Computed values

With binary-encounter-Bethe (BEB) theory on G0W0 levels//ωB97X-D3(BJ), we obtain for gaseous Te(NH2)2 (name: diamidotellurium) (remark: not checked against measurements) an electron-impact TICS at 70 eV of 11.2 Å², an electron-impact TICS at 100 eV of 10.6 Å², an electron-impact TICS at 200 eV of 8.11 Å², an electron-impact TICS at 500 eV of 4.63 Å² and an electron-impact TICS at 1000 eV of 2.77 Å².
Calculations on gaseous SbCl2(NHtBu) (name: (tert-butylamido)dichloroantimony) with binary-encounter-Bethe (BEB) theory on G0W0 levels//ωB97X-D3(BJ) (remark: not checked against measurements) yield an electron-impact TICS at 70 eV of 25.3 Å², an electron-impact TICS at 100 eV of 24.2 Å², an electron-impact TICS at 200 eV of 18.7 Å², an electron-impact TICS at 500 eV of 10.8 Å² and an electron-impact TICS at 1000 eV of 6.45 Å².
Calculations on gaseous Te(SiMe3)Cl (name: chloro(trimethylsilyl)tellurium) with binary-encounter-Bethe (BEB) theory on G0W0 levels//ωB97X-D3(BJ) (remark: not checked against measurements) yield an electron-impact TICS at 70 eV of 22.3 Å², an electron-impact TICS at 100 eV of 20.9 Å², an electron-impact TICS at 200 eV of 15.7 Å², an electron-impact TICS at 500 eV of 8.83 Å² and an electron-impact TICS at 1000 eV of 5.26 Å².
With binary-encounter-Bethe (BEB) theory on G0W0 levels//ωB97X-D3(BJ), we obtain for gaseous PH(iPr) (name: hydrido(isopropyl)phosphorus) (remark: not checked against measurements) an electron-impact TICS at 70 eV of 13.1 Å², an electron-impact TICS at 100 eV of 12.5 Å², an electron-impact TICS at 200 eV of 9.59 Å², an electron-impact TICS at 500 eV of 5.47 Å² and an electron-impact TICS at 1000 eV of 3.28 Å².
With binary-encounter-Bethe (BEB) theory on G0W0 levels//ωB97X-D3(BJ), we obtain for gaseous Hf(NHtBu)(OMe)3 (name: (tert-butylamido)trimethoxohafnium) (remark: not checked against measurements) an electron-impact TICS at 70 eV of 34.0 Å², an electron-impact TICS at 100 eV of 33.4 Å², an electron-impact TICS at 200 eV of 26.9 Å², an electron-impact TICS at 500 eV of 15.9 Å² and an electron-impact TICS at 1000 eV of 9.70 Å².
With binary-encounter-Bethe (BEB) theory on G0W0 levels//ωB97X-D3(BJ), we obtain for gaseous FeI2(CO)4 (name: tetracarbonyldiiodoiron) (remark: not checked against measurements) an electron-impact TICS at 70 eV of 25.1 Å², an electron-impact TICS at 100 eV of 24.8 Å², an electron-impact TICS at 200 eV of 20.3 Å², an electron-impact TICS at 500 eV of 12.4 Å² and an electron-impact TICS at 1000 eV of 7.63 Å².
Calculations on gaseous In(allyl)Me2 (name: (allyl)dimethylindium) with binary-encounter-Bethe (BEB) theory on G0W0 levels//ωB97X-D3(BJ) (remark: not checked against measurements) yield an electron-impact TICS at 70 eV of 19.7 Å², an electron-impact TICS at 100 eV of 19.0 Å², an electron-impact TICS at 200 eV of 15.1 Å², an electron-impact TICS at 500 eV of 8.93 Å² and an electron-impact TICS at 1000 eV of 5.44 Å².
Calculations on gaseous CrI (name: chromium monoiodide) with binary-encounter-Bethe (BEB) theory on G0W0 levels//ωB97X-D3(BJ) (remark: not checked against measurements) yield an electron-impact TICS at 70 eV of 10.6 Å², an electron-impact TICS at 100 eV of 10.0 Å², an electron-impact TICS at 200 eV of 7.83 Å², an electron-impact TICS at 500 eV of 4.64 Å² and an electron-impact TICS at 1000 eV of 2.83 Å².
Calculations on gaseous B(OMe) (name: methoxoboron) with binary-encounter-Bethe (BEB) theory on G0W0 levels//ωB97X-D3(BJ) (remark: not checked against measurements) yield an electron-impact TICS at 70 eV of 6.34 Å², an electron-impact TICS at 100 eV of 6.23 Å², an electron-impact TICS at 200 eV of 5.03 Å², an electron-impact TICS at 500 eV of 3.00 Å² and an electron-impact TICS at 1000 eV of 1.84 Å².
Calculations on gaseous RhCl(PF3)2 (name: chlorobis(trifluorophosphine)rhodium) with binary-encounter-Bethe (BEB) theory on G0W0 levels//ωB97X-D3(BJ) (remark: not checked against measurements) yield an electron-impact TICS at 70 eV of 20.4 Å², an electron-impact TICS at 100 eV of 20.9 Å², an electron-impact TICS at 200 eV of 18.0 Å², an electron-impact TICS at 500 eV of 11.4 Å² and an electron-impact TICS at 1000 eV of 7.13 Å².
With binary-encounter-Bethe (BEB) theory on G0W0 levels//ωB97X-D3(BJ), we obtain for gaseous FeCl(CO) (name: carbonylchloroiron) (remark: not checked against measurements) an electron-impact TICS at 70 eV of 10.0 Å², an electron-impact TICS at 100 eV of 10.1 Å², an electron-impact TICS at 200 eV of 8.72 Å², an electron-impact TICS at 500 eV of 5.54 Å² and an electron-impact TICS at 1000 eV of 3.48 Å².
With binary-encounter-Bethe (BEB) theory on G0W0 levels//ωB97X-D3(BJ), we obtain for gaseous WOI (name: iodooxotungsten) (remark: not checked against measurements) an electron-impact TICS at 70 eV of 12.2 Å², an electron-impact TICS at 100 eV of 11.5 Å², an electron-impact TICS at 200 eV of 8.91 Å², an electron-impact TICS at 500 eV of 5.15 Å² and an electron-impact TICS at 1000 eV of 3.11 Å².
Calculations on gaseous SiH(NHtBu) (name: (tert-butylamido)hydridosilicon) with binary-encounter-Bethe (BEB) theory on G0W0 levels//ωB97X-D3(BJ) (remark: not checked against measurements) yield an electron-impact TICS at 70 eV of 18.2 Å², an electron-impact TICS at 100 eV of 17.4 Å², an electron-impact TICS at 200 eV of 13.5 Å², an electron-impact TICS at 500 eV of 7.76 Å² and an electron-impact TICS at 1000 eV of 4.66 Å².
Calculations on gaseous Ir(O)H2 (name: dihydridooxoiridium) with binary-encounter-Bethe (BEB) theory on G0W0 levels//ωB97X-D3(BJ) (remark: not checked against measurements) yield an electron-impact TICS at 70 eV of 8.56 Å², an electron-impact TICS at 100 eV of 8.46 Å², an electron-impact TICS at 200 eV of 6.94 Å², an electron-impact TICS at 500 eV of 4.21 Å² and an electron-impact TICS at 1000 eV of 2.58 Å².
With binary-encounter-Bethe (BEB) theory on G0W0 levels//ωB97X-D3(BJ), we obtain for gaseous allyl (name: allyl radical) (remark: not checked against measurements) an electron-impact TICS at 70 eV of 8.09 Å², an electron-impact TICS at 100 eV of 7.81 Å², an electron-impact TICS at 200 eV of 6.11 Å², an electron-impact TICS at 500 eV of 3.55 Å² and an electron-impact TICS at 1000 eV of 2.14 Å².
Calculations on gaseous SiH2(NSi2H6) (name: (disilylamido)dihydridosilicon) with binary-encounter-Bethe (BEB) theory on G0W0 levels//ωB97X-D3(BJ) (remark: not checked against measurements) yield an electron-impact TICS at 70 eV of 14.9 Å², an electron-impact TICS at 100 eV of 14.0 Å², an electron-impact TICS at 200 eV of 10.5 Å², an electron-impact TICS at 500 eV of 5.85 Å² and an electron-impact TICS at 1000 eV of 3.48 Å².
Calculations on gaseous SnCl2(NEt2) (name: dichloro(diethylamido)tin) with binary-encounter-Bethe (BEB) theory on G0W0 levels//ωB97X-D3(BJ) (remark: not checked against measurements) yield an electron-impact TICS at 70 eV of 25.4 Å², an electron-impact TICS at 100 eV of 24.2 Å², an electron-impact TICS at 200 eV of 18.6 Å², an electron-impact TICS at 500 eV of 10.6 Å² and an electron-impact TICS at 1000 eV of 6.38 Å².
Calculations on gaseous HfCl3(NMe2) (name: trichloro(dimethylamido)hafnium) with binary-encounter-Bethe (BEB) theory on G0W0 levels//ωB97X-D3(BJ) (remark: not checked against measurements) yield an electron-impact TICS at 70 eV of 22.5 Å², an electron-impact TICS at 100 eV of 21.7 Å², an electron-impact TICS at 200 eV of 16.9 Å², an electron-impact TICS at 500 eV of 9.79 Å² and an electron-impact TICS at 1000 eV of 5.90 Å².
Calculations on gaseous SnMe3(dmp) (name: (3-dimethylaminopropyl)trimethyltin) with binary-encounter-Bethe (BEB) theory on G0W0 levels//ωB97X-D3(BJ) (remark: not checked against measurements) yield an electron-impact TICS at 70 eV of 31.9 Å², an electron-impact TICS at 100 eV of 30.6 Å², an electron-impact TICS at 200 eV of 23.7 Å², an electron-impact TICS at 500 eV of 13.6 Å² and an electron-impact TICS at 1000 eV of 8.19 Å².
Calculations on gaseous InH3(OMe2) (name: (dimethyl ether)trihydridoindium) with binary-encounter-Bethe (BEB) theory on G0W0 levels//ωB97X-D3(BJ) (remark: not checked against measurements) yield an electron-impact TICS at 70 eV of 13.5 Å², an electron-impact TICS at 100 eV of 13.2 Å², an electron-impact TICS at 200 eV of 10.7 Å², an electron-impact TICS at 500 eV of 6.51 Å² and an electron-impact TICS at 1000 eV of 4.01 Å².
With binary-encounter-Bethe (BEB) theory on G0W0 levels//ωB97X-D3(BJ), we obtain for gaseous As(SH)3 (name: tris(sulfanyl)arsine) (remark: not checked against measurements) an electron-impact TICS at 70 eV of 17.0 Å², an electron-impact TICS at 100 eV of 15.7 Å², an electron-impact TICS at 200 eV of 11.6 Å², an electron-impact TICS at 500 eV of 6.39 Å² and an electron-impact TICS at 1000 eV of 3.77 Å².
With binary-encounter-Bethe (BEB) theory on G0W0 levels//ωB97X-D3(BJ), we obtain for gaseous AsBr2 (name: arsenic dibromide) (remark: not checked against measurements) an electron-impact TICS at 70 eV of 12.7 Å², an electron-impact TICS at 100 eV of 11.7 Å², an electron-impact TICS at 200 eV of 8.54 Å², an electron-impact TICS at 500 eV of 4.70 Å² and an electron-impact TICS at 1000 eV of 2.78 Å².
Calculations on gaseous PtF(acac) (name: (acetylacetonato)fluoroplatinum) with binary-encounter-Bethe (BEB) theory on Hartree-Fock orbitals with an ωB97M-V threshold (remark: not checked against measurements) yield an electron-impact TICS at 70 eV of 19.2 Å², an electron-impact TICS at 100 eV of 19.4 Å², an electron-impact TICS at 200 eV of 16.4 Å², an electron-impact TICS at 500 eV of 10.1 Å² and an electron-impact TICS at 1000 eV of 6.26 Å².
Calculations on gaseous RhBr(CO)3 (name: bromotricarbonylrhodium) with binary-encounter-Bethe (BEB) theory on G0W0 levels//ωB97X-D3(BJ) (remark: not checked against measurements) yield an electron-impact TICS at 70 eV of 18.9 Å², an electron-impact TICS at 100 eV of 18.8 Å², an electron-impact TICS at 200 eV of 15.4 Å², an electron-impact TICS at 500 eV of 9.35 Å² and an electron-impact TICS at 1000 eV of 5.75 Å².
With binary-encounter-Bethe (BEB) theory on G0W0 levels//ωB97X-D3(BJ), we obtain for gaseous SnBr2I (name: dibromoiodotin) (remark: not checked against measurements) an electron-impact TICS at 70 eV of 17.9 Å², an electron-impact TICS at 100 eV of 16.4 Å², an electron-impact TICS at 200 eV of 11.9 Å², an electron-impact TICS at 500 eV of 6.49 Å² and an electron-impact TICS at 1000 eV of 3.81 Å².
Calculations on gaseous Pt(C2H4)(CO)3 (name: tricarbonyl(ethylene)platinum) with binary-encounter-Bethe (BEB) theory on G0W0 levels//ωB97X-D3(BJ) (remark: not checked against measurements) yield an electron-impact TICS at 70 eV of 21.4 Å², an electron-impact TICS at 100 eV of 21.2 Å², an electron-impact TICS at 200 eV of 17.5 Å², an electron-impact TICS at 500 eV of 10.6 Å² and an electron-impact TICS at 1000 eV of 6.53 Å².
With binary-encounter-Bethe (BEB) theory on G0W0 levels//ωB97X-D3(BJ), we obtain for gaseous Se(iPr) (name: isopropylselenium) (remark: not checked against measurements) an electron-impact TICS at 70 eV of 13.4 Å², an electron-impact TICS at 100 eV of 12.7 Å², an electron-impact TICS at 200 eV of 9.69 Å², an electron-impact TICS at 500 eV of 5.51 Å² and an electron-impact TICS at 1000 eV of 3.30 Å².
With binary-encounter-Bethe (BEB) theory on G0W0 levels//ωB97X-D3(BJ), we obtain for gaseous SeF (name: selenium monofluoride) (remark: not checked against measurements) an electron-impact TICS at 70 eV of 5.08 Å², an electron-impact TICS at 100 eV of 4.99 Å², an electron-impact TICS at 200 eV of 4.04 Å², an electron-impact TICS at 500 eV of 2.43 Å² and an electron-impact TICS at 1000 eV of 1.49 Å².
With binary-encounter-Bethe (BEB) theory on G0W0 levels//ωB97X-D3(BJ), we obtain for gaseous AuCl(C2H4) (name: chloro(ethylene)gold) (remark: not checked against measurements) an electron-impact TICS at 70 eV of 15.6 Å², an electron-impact TICS at 100 eV of 15.1 Å², an electron-impact TICS at 200 eV of 12.1 Å², an electron-impact TICS at 500 eV of 7.13 Å² and an electron-impact TICS at 1000 eV of 4.33 Å².
Calculations on gaseous NiH(dmamp) (name: (1-dimethylamino-2-methyl-2-propoxo)hydridonickel) with binary-encounter-Bethe (BEB) theory on G0W0 levels//ωB97X-D3(BJ) (remark: not checked against measurements) yield an electron-impact TICS at 70 eV of 23.9 Å², an electron-impact TICS at 100 eV of 24.0 Å², an electron-impact TICS at 200 eV of 20.2 Å², an electron-impact TICS at 500 eV of 12.6 Å² and an electron-impact TICS at 1000 eV of 7.83 Å².